| Compound | Space group | Theory | Spectral width of the hyperbolic regime [eV] | Average interband ε₂ between 800 and 2500 nm |
|---|---|---|---|---|
| Sr3Ru2Sn7 | Cmmm | r2SCAN | 0.00 | 35 |
| Cs3Sr(BO3)2 | P-3m1 | r2SCAN | 0.00 | 1.5 |